First-principles data

crystal  system  method  remark  ground-state q_Bader(Ir) [e]  Bader atomic charge q(Ir) in the core-hole final state, hole charge counted [e]
Ir(111)-(2×2) with 0.25 ML of O in fcc sites  surface Ir atom (bonded to H, O and 9 Ir; 1.2 Å below the adsorbate-free surface's top heavy atom; one of 2 alike) beside reacted H2 (split into 2 × H (on Ir)), adsorption density 0.98 nm⁻²  r²SCAN on r²SCAN+rVV10 geometries  other products may be lower  0.24  0.08